PBEsol run on Sc2Ag2C, (11-20) thin film, film thickness ~10 Å, plane indexed on the ordered lattice, Hf replacing the outermost Sc atoms finished: work function Φ = 3.64 eV
mBEEF run on LaY3Pd12 (P4/mmm), neutral La-on-Y antisite (site 1 of 2), 32-atom cell, from the pure elements (remark: doubtful: it includes the strain energy of another functional's geometry) finished: defect formation energy = 0.24 eV
r2SCAN run on Hf5IrGa2 (Fmmm), neutral Xe_i center, 32-atom host supercell finished: electronic density of states near the Fermi level (within about 0.4 eV) = 0.793 states/eV per atom
PBEsol+D3(BJ) run on Sn3S4Se2 (C2/m) (remark: doubtful) finished: electron effective mass = 0.38 m₀